Computed values

Task: estimate the r²SCAN result for V on Ta's site in TaN (P-6m2).
Answer: Bader charge on V 1.26 e, atomic magnetic moment of vanadium 0 Bohr magnetons, relaxation volume -3.9 Å3, closest V-N contact 2.21 Å and closest V-Ta contact 2.85 Å

Task: estimate the HSE06 on r²SCAN geometries result for an O atom (bonded to 2 Ga and 1 Zn; 2.92 Å from the defect) at an O vacancy holding one H (charge +1; as H on metal; the missing O was bonded to 2 Ga and 1 Zn; nearest metals Ga at 1.8 Å, Zn at 2.0 Å, Ga at 2.8 Å, Ga at 3.5 Å and Ga at 3.6 Å) in amorphous oxide of Ga and Zn in the atomic ratio 1:1 (remark: such values missed their lab check; a learned potential made the glass).
Answer: C_Q (e²qQ/h) of ¹⁷O 5.93 MHz